MACE-MPA-0+D3(BJ) (machine-learned potential) predicts that Zn2PCl (space group P3m1) (-3.6% biaxial strain in the (0001) plane) has an energy difference ΔE with respect to the unstrained lattice of 27.96 meV/atom and a mean in-plane stress σ_∥ (positive = tensile) of -5.861 GPa.
DFT (PBEsol) predicts that ordered PbTe₀.₇₅Se₀.₂₅ (space group Pm3̄m) (uniaxially strained by -1% along [110]) has an energy difference ΔE with respect to the unstrained lattice of 0.444 meV/atom and a uniaxial stress (+ tensile, − compressive) of -0.439 GPa.
PET-OMat-S (machine-learned potential) predicts that TaSi₂C₃ (space group P3m1) ((0001) biaxial strain, ε = -0.5%) has an energy difference ΔE with respect to the unstrained lattice of 0.790 meV/atom and a mean in-plane stress σ_∥ (positive = tensile) of -2.226 GPa.
DFT (PBEsol) predicts that Nb2AsP3 (space group Cm) (-2.25% uniaxial strain along [001]) has an energy difference ΔE with respect to the unstrained lattice of 6.552 meV/atom and a uniaxial stress (+ tensile, − compressive) of -5.637 GPa.
PET-OMAD-S (machine-learned potential) gives PdAu (space group R3̄m) ((101̄0) biaxial strain, ε = -1.5%) an energy difference ΔE with respect to the unstrained lattice of 4.431 meV/atom and a mean in-plane stress σ_∥ (positive = tensile) of -3.066 GPa.
DFT (PBEsol) gives thortveitite-type In₂Ge₂O₇ (space group C2/m) (uniaxially strained by -2% along [010]) an energy difference ΔE with respect to the unstrained lattice of 1.570 meV/atom and a uniaxial stress (+ tensile, − compressive) of -1.739 GPa.
PET-OMat-S+D3(BJ) (machine-learned potential) gives HgTe (space group P3₂21) (ε_biax = +2% in the (0001) plane, all other strains zero) an energy difference ΔE with respect to the unstrained lattice of 4.109 meV/atom and a mean in-plane stress σ_∥ (positive = tensile) of 0.967 GPa.
DFT (PBEsol) predicts that a free-standing 2D crystal of BiSbTe₃ (biaxial in-plane strain ε = +0.75%) has an energy difference ΔE with respect to the unstrained lattice of 0.808 meV/atom and an avg. in-plane σ_2D (tension > 0) of 0.543 N/m.
PET-OMat-S (machine-learned potential) predicts that VNbO4 (space group Cmmm) (+3% uniaxial strain along [010]) has an energy difference ΔE with respect to the unstrained lattice of 7.328 meV/atom and a uniaxial stress (+ tensile, − compressive) of 6.409 GPa.
PBE+D3(BJ) predicts that BiTaTe4 (space group Pmn21) (-0.8% biaxial strain in the (001) plane) has an energy difference ΔE with respect to the unstrained lattice of 0.863 meV/atom and a mean in-plane stress σ_∥ (positive = tensile) of -0.567 GPa.
PET-OMat-S (machine-learned potential) gives ordered Zr₀.₅Ti₀.₅O₂ (space group Pmn2₁) ((001) biaxial strain, ε = -0.5%) an energy difference ΔE with respect to the unstrained lattice of 0.525 meV/atom and a mean in-plane stress σ_∥ (positive = tensile) of -1.420 GPa.
DFT (PBEsol) gives a sheet of Mg2SnBr6 (+0.8% biaxial strain in its plane) an energy difference ΔE with respect to the unstrained lattice of 0.479 meV/atom and an avg. in-plane σ_2D (tension > 0) of 0.279 N/m.